DFT results

| compound | space group | system | method | result |
|---|---|---|---|---|
| orthorhombic Cd3SiO | Imma | at the lattice parameters of Ca3SiO | DFT (PBEsol) | density of states N(E) averaged over approximately EF ± 0.2 eV 0.209 states/eV per atom |
| NbSn2S2Se4 | P3m1 | +2.4% biaxial strain in the (0001) plane | rev-vdW-DF2 | density of states N(E) averaged over approximately EF ± 0.2 eV 0.429 states/eV per atom; half-trace of the in-plane stress tensor (compression negative) 3.053 GPa |
| Mg4Ni3In | P4/mmm | on the lattice of Mg4Pd3In | DFT-LDA | density of states N(E) averaged over approximately EF ± 0.2 eV 0.527 states/eV per atom |
| LaAu6Si2 | P4/mmm | +1.6% biaxial strain in the (001) plane | vdW-DF3-opt1 | density of states N(E) averaged over approximately EF ± 0.2 eV 0.384 states/eV per atom |